Simulation summary

CrMnGa in I4mm | r²SCAN | mean atomic spin moment of chromium including its induced spin density: 3.28 μ_B | mean atomic spin moment of manganese including its induced spin density: 3.42 μ_B
RbFe2Cl8 in C2/m | r²SCAN | mean atomic spin moment of iron including its induced spin density: 4.48 μ_B
CsBaCoF6 in Imma | r2SCAN+U | mean atomic spin moment of cobalt including its induced spin density: 4 μ_B
TlGd(CO3)2 in C2/c | r²SCAN | mean atomic spin moment of gadolinium including its induced spin density: 7 μ_B
FeSi in C2/m | r²SCAN | mean atomic spin moment of iron including its induced spin density: 1.41 μ_B
Y2Mn2C3 in C2/m | r²SCAN | mean atomic spin moment of manganese including its induced spin density: 1.48 μ_B
C6H6Cl2FeN2S2 in C2/c | r2SCAN+rVV10 | mean atomic spin moment of iron including its induced spin density: 4 μ_B
VF4 in Cmmm | r2SCAN+U+rVV10 | mean atomic spin moment of vanadium including its induced spin density: 1 μ_B